Simulation summary

NH₂- and NH-covered beta-phase Si₃N₄(0001) (6.0 and 6.0 per nm², respectively), Hf atom (in C4H15HfN4; bonded to 3 N, and to 2 N of the surface) of the adsorbed product of the step N-Hf(NMe2)3* + N2H4 → N-Hf(NMe2)2(NHNH2)* + HNMe2 (earlier: Hf(NMe2)4 binds at N-H and loses NMe2 as HNMe2), surface coverage 0.67 nm⁻²; PBEsol ΔSCF on r²SCAN+rVV10 geometries (remark: not checked against measurements; the product may have lower forms; less sure for a transition metal in a compound); BE(Hf 4f7/2) − BE(Hf 4f7/2, Hf bonded to 4 N in gaseous Hf(NMe2)4): -1.16 eV
monoclinic HfO₂ in P2₁/c, interstitial titanium, spin-polarized, total moment 0 μB at charge state +4 and 1 μB at charge state +3; HSE (remark: such energies were too low in their lab check); classical (Franck-Condon) emission energy for radiative electron capture at charge +4: 2.24 eV; vertical excitation energy from the defect level to the CBM, initial charge state +3: 4.92 eV
a-In-Zn-O (cation ratio In:Zn = 1:1), In atom (bonded to 5 O; to 4 O without the defect; 2.70 Å from the defect) at interstitial H (charge +1; as a hydroxyl; nearest metals Zn at 2.3 Å, Zn at 2.5 Å, In at 2.7 Å, Zn at 2.7 Å and In at 2.9 Å); r²SCAN (remark: not checked against measurements; a learned potential made the glass; includes a lasting rearrangement of the glass; without the cell's charged background, about 0.2 eV higher per unit of positive charge; with the core hole its sign may differ); In 1s binding energy shift without final-state effects, relative to the In average in the defect-free film: 0.28 eV; In 1s binding energy shift in the initial-state approximation, relative to the same atom without the defect: 0.04 eV
(101) surface of α-cristobalite SiO₂ with 4.9 Si–H bonds per nm², reaction SiMe3(NMe2) → SiMe3* + NMe2* (opening one of the surface's Si-O bonds; SiMe3(NMe2) = (dimethylamino)trimethylsilane), 1.63 nm² supercell; r²SCAN+rVV10; dTS(Si–O) of the bond formed in the reaction: 1.85 Å; dTS(N–Si) of the bond formed in the reaction: 1.80 Å; dTS(Si–N) of the bond cleaved in the reaction: 2.13 Å; dTS(O–Si) of the bond cleaved in the reaction: 2.20 Å; lower bound for the imaginary normal-mode frequency of the first-order saddle point: 121 cm^-1
clean Si(100)-p(2×2) surface with asymmetric dimers, surface Si atom (bonded to 3 Si, and to Hf of the adsorbate; 0.3 Å below the adsorbate-free surface's top heavy atom) beside the adsorbed product of the step HfCp(NMe2)3 → Hf(C5H5)(NMe2)2* + NMe2*, surface coverage 0.85 nm⁻²; r²SCAN on r²SCAN+rVV10 geometries (remark: the product may have lower forms); net Bader charge of the silicon atom in the ground state: -0.23 e; Bader atomic charge q(Si) in the core-hole final state, hole charge counted: -1.39 e
AlN (wurtzite), Ca content 16.7% and Ti content 16.7% of cation sites, (0001) thin film under -1% biaxial strain, one quasirandom Al₃₂Ca₈Ti₈N₄₈ supercell, monodomain state; LDA (remark: the same calculation in r2SCAN+rVV10 missed its lab check); effective piezoelectric coefficient d33,f of a clamped film along the film normal: 6.10 pm/V
gas-phase dissociation Si(iPr)Cl3 → SiCl3 + iPr; r²SCAN-D4//ωB97X-D3(BJ) (remark: not checked against measurements); bond dissociation energy D_0: 3.33 eV
Pca2₁ ZrO₂ with 6.25% Gd on cation sites, compensated by vacancies on 1.56% of O sites, (111) film under 0% biaxial strain, one quasirandom Zr₃₀Gd₂O₆₃ supercell, lowest of the unconstrained polarization-reversal paths found, 32 f.u. reversed; HSE06 on r²SCAN+rVV10 geometries (remark: 4f levels left out); calculated band gap Eg (at the transition state): 5.4 eV
clean cubic TaN(100) in a distorted geometry, surface Ta atom (bonded to H and 5 N, and to Si of the adsorbate; 0.6 Å below the adsorbate-free surface's top heavy atom; one of 2 alike) beside reacted Si2H6 (split into 2 × SiH3 (on Ta)), surface coverage 0.65 nm⁻²; r²SCAN ΔSCF on r²SCAN+rVV10 geometries (remark: its lab check passed, but had no case like this; the thin slab distorts; the surface is metastable, as it has a lower form; the slab is probably too thin, so it may be 0.4 eV off; its calibration, in a metal, may not carry over; other products may be lower); Ta 4f7/2 binding energy (referenced to the Fermi level, calibrated to one measured line): 23.78 eV
the gas-phase dissociative electron attachment e⁻ + NCl2Br → NCl2⁻ (as loosely held pieces) + Br; r²SCAN-D4//ωB97X-D3(BJ) (remark: not checked against measurements); thermochemical threshold at 0 K: -1.22 eV
one germanium atom incorporated on the cobalt sublattice of CoAl at 0.2 Å below the Al/Co-terminated (110) face; r²SCAN+rVV10 on rescaled rev-vdW-DF2 geometries (remark: the same calculation in rev-vdW-DF2 missed its lab check on pure metals; the slab may have a lower magnetic state); ΔE for host + Ge(s) → host with Ge replacing one Co + Co(s, ferromagnetic): 0.07 eV; ΔE_seg (this site minus the equivalent site at 4.1 Å depth): -2.76 eV
gas-phase ion-pair formation e⁻ + Nb(OMe) → Nb⁺ + OCH3⁻ + e⁻; r²SCAN-D4//ωB97X-D3(BJ) (remark: not checked against measurements; an atom's spin-orbit lowering may be too small); thermochemical threshold at 0 K: 9.76 eV
a free-standing (01-12) film of 8 cation layers cut from α (corundum, R-3c) Al2O3, indexed on a 4.8 × 4.8 × 13.0 Å cell, with 2 HF taken up on each face per 24 Å² cell; PBEsol on r²SCAN+rVV10 geometries (remark: not checked against measurements; sensitive to the arrangement of H); vacuum-level difference ΔE_vac between the two sides (absolute value): 0.00 eV
bixbyite In2O3 in Ia-3, Mn on In's site, charge 0, spin 2, on the In site with 6 O at a mean 2.19 Å, about C2 symmetry, nucleus: In with 6 O at 2.13 to 2.25 Å, 3.31 Å from the atom with the most spin, mean of 2 alike; r²SCAN on HSE06 geometries (remark: the isotropic part lacks core polarization); indium-115 isotropic HFC constant: 27.5 MHz; b(¹¹⁵In) (A∥ = a + 2b): 1.03 MHz
reaction Rh(cod)(Cp)* → Rh(cyclo[CH2CH2CHCHCH2CHCHCH])(Cp)* + H* on Rh(111) precovered with 5.1 O per nm², 1.57 nm² cell, cod: 1,5-cyclooctadiene; RPBE//rev-vdW-DF2 (remark: the reactant is unbound in this method, so this means little); activation energy from the adsorbed reactant: 0.42 eV
a free-standing (111) film of 2 cation layers cut from monoclinic (P21/c) Hf0.5Zr0.5O2, Hf and Zr in alternate planes, with 4 × (O replaced by 2 F) on each face per 49 Å² cell; r²SCAN+rVV10 (remark: not checked against measurements; it may have no barrier to the lower form; only metastable); relative change in interlayer spacing from the bulk value for cation layers 1 and 2 (layer 1 at the face with the higher vacuum level): 0.4 %
polar orthorhombic (Pca21) Hf0.5Zr0.5O2 with Y on 3.12% of the cation sites and Ta on 3.12% of the cation sites, stress-free, one quasi-random Hf15Zr15YTaO64 cell, uniform polarization reversal with the polar and spacer layers swapping roles; r²SCAN+rVV10 (remark: not checked against measurements; another path to the same state is lower); ferroelectric switching energy barrier: 90.8 meV per formula unit
gas-phase reaction Sn(OEt)4 → Sn(OEt)3 + OEt; a collision-limit estimate on ωB97M(2)//PBE0-D3(BJ) (remark: not checked against measurements); log10 of an upper bound on the high-pressure rate constant in s⁻¹ at 200 °C: -14.2; log10 of an upper bound on the high-pressure rate constant in s⁻¹ at 300 °C: -7.9; log10 of an upper bound on the high-pressure rate constant in s⁻¹ at 400 °C: -3.5
In-Ga-Zn oxide (amorphous, 4:2:3 metal atomic ratio), Zn atom (bonded to 4 O; 3.84 Å from the defect) at interstitial H (charge -1; as H on metal; nearest metals In at 1.9 Å, In at 1.9 Å, Ga at 2.8 Å, Ga at 2.9 Å and In at 3.2 Å); r²SCAN (remark: such values missed their lab check; a learned potential made the glass; usually not the lowest form at this charge); zinc-67 quadrupolar coupling C_Q: 22.2 MHz; quadrupole asymmetry parameter η: 0.89
Ir(C₂H₅)(CO)₃(a) → Ir(C₂H₄)(CO)₃(a) + H(a) on IrAl(110)-Al/Ir; rev-vdW-DF2 (remark: this method puts whole depositions too far uphill); reaction energy with each species adsorbed separately: -0.34 eV
isolated neutral Sn–Ba diatomic system, pair energy minus the sum of the isolated-atom energies, lowest state found; scalar-relativistic Hartree-Fock (remark: not checked against measurements); interatomic potential at 1.4 Å: 72.46 eV; interatomic potential at 1.5 Å: 51.67 eV; interatomic potential at 1.6 Å: 36.90 eV; interatomic potential at 1.8 Å: 18.83 eV; interatomic potential at 2 Å: 9.665 eV; interatomic potential at 2.2 Å: 5.053 eV
CN* → C* + N* on Ru(10-15); rev-vdW-DF2 (remark: this method missed its lab check); activation energy from the adsorbed reactant: 1.41 eV
isolated neutral Fe–Co diatomic system, lowest state identified, spin-unrestricted SCF; scalar-relativistic r²SCAN; ⟨S²⟩ at 0.6 Å: 8.75; ⟨S²⟩ at 0.7 Å: 3.77; ⟨S²⟩ at 0.8 Å: 1.22; ⟨S²⟩ at 0.9 Å: 0.86; ⟨S²⟩ at 1 Å: 0.76; ⟨S²⟩ at 1.1 Å: 0.76
OH-terminated amorphous InGaZnO₄ (6.9 OH nm⁻²), surface Ga atom (bonded to 4 O, and to F of the adsorbate; 1.8 Å below the adsorbate-free surface's top heavy atom) beside reacted NF3 (split into FNO (with O from the slab, with no bond to the surface), F (on Ga and Zn) and F (on Ga)), surface coverage 0.86 nm⁻²; r²SCAN on r²SCAN+rVV10 geometries (remark: one small patch, and a learned potential made the glass; the surface is metastable, as it has a lower form; other products may be lower); net Bader charge of the gallium atom in the ground state: 1.98 e; Bader atomic charge q(Ga) in the core-hole final state, hole charge counted: 2.37 e